Crystal  Case  Theory  Result
bare W(110) slab  bis(ethylbenzene)molybdenum adsorbed on a full inhibitor layer of (dimethylamino)trimethylsilane (bound by SiMe3(NMe2) → SiC5H14N* + ½ H2; 2.0 per nm²), 1.48 nm² surface unit cell  r²SCAN+rVV10  d_min(H_molecule–H_inhibitor) 2.18 Å; precursor Mo height relative to the top of the undisturbed layer (highest heavy atom) 2.3 Å; adsorbate net charge from Bader analysis 0.01 e
bare Ru(0001) slab  dichlorobis(cyclopentadienyl)hafnium adsorbed on a full inhibitor layer of butanethiol (bound by BuSH → C4H9S* + ½ H2; 5.7 per nm²), 1.57 nm² surface unit cell  r²SCAN+rVV10  d_min(H_molecule–H_inhibitor) 2.25 Å; precursor Hf height relative to the top of the undisturbed layer (highest heavy atom) 3.3 Å; adsorbate net charge from Bader analysis -0.01 e
bare Cu(111) slab  tetraisopropoxohafnium adsorbed on a full inhibitor layer of butanethiol (bound by BuSH → C4H9S* + ½ H2; 6.1 per nm²), 1.48 nm² surface unit cell  r²SCAN+rVV10  d_min(H_molecule–H_inhibitor) 2.23 Å; precursor Hf height relative to the top of the undisturbed layer (highest heavy atom) 3.8 Å; adsorbate net charge from Bader analysis 0.00 e
bare Co(0001) slab  tetrakis(dimethylamido)hafnium adsorbed on a full inhibitor layer of (dimethylamino)trimethylsilane (bound by SiMe3(NMe2) → SiC5H14N* + ½ H2; 2.0 per nm²), 1.47 nm² surface unit cell  r²SCAN+rVV10  d_min(H_molecule–H_inhibitor) 2.07 Å; precursor Hf height relative to the top of the undisturbed layer (highest heavy atom) 1.2 Å; adsorbate net charge from Bader analysis -0.01 e